PET-OMat-S (machine-learned potential) predicts that TaNSe(010) in P2₁/c, #14 (5.7 Å slab) has a specific surface energy of 0.63 J/m².

LDA predicts that ordered Ga₀.₈Al₀.₂P(112̄0) in R3m, #160 (7.6 Å slab) has a specific surface energy of 1.01 J/m².

SevenNet-l3i5 (machine-learned potential) gives the (0001) surface of geikielite (MgTiO3) in R-3 (4.7 Å film) a specific surface energy of 1.52 J/m².

PET-MAD-S 1.6 (machine-learned potential) predicts that alpha-PbF₂(001) in Pnma, #62 (11.5 Å slab) has a specific surface energy of 0.29 J/m².

SevenNet-l3i5 (machine-learned potential) predicts that ordered In₀.₂₅Ga₀.₂₅Al₀.₅N(112̄0) in P3m1, #156 (8.1 Å slab) has a specific surface energy of 1.45 J/m².

LDA gives chalcopyrite CdGeAs₂(110) (12.6 Å slab) a specific surface energy of 0.68 J/m².

PBE+D3(BJ) gives the (100) surface of lanthanum lutetium oxide (LaLuO₃) in Pnma, #62 (12.0 Å slab) (remark: doubtful: it includes the strain energy of another functional's geometry) a specific surface energy of 1.33 J/m².

PET-OMAD-S (machine-learned potential) predicts that the (112̄0) surface of niobium molybdenum nitride (NbMoN₂) in P6̄m2, #187 (8.9 Å slab) has a specific surface energy of 1.89 J/m².

r²SCAN predicts that ordered HfTa₀.₅Nb₀.₅C₂(010) in C2/m, #12 (8.1 Å slab) (remark: doubtful: it includes the strain energy of another functional's geometry) has a specific surface energy of 3.55 J/m².

When the (111) surface of CaF2 (Fm-3m) is measured, the surface energy is 0.45 J/m² ((111) face, 298 K). PET-MAD-S 1.6 (machine-learned potential) predicts that fluorite CaF₂(111) (12.7 Å slab) has a specific surface energy of 0.50 J/m².

MACE-MPA-0 (machine-learned potential) predicts that the (010) surface of hafnium oxide (HfO₂) in Pca2₁, #29 (15.2 Å slab) has a specific surface energy of 1.64 J/m².

PBEsol gives ordered Cd₀.₅Zn₀.₅Te(112̄0) in R3m, #160 (9.0 Å slab) (remark: doubtful: it includes the strain energy of another functional's geometry) a specific surface energy of 0.34 J/m².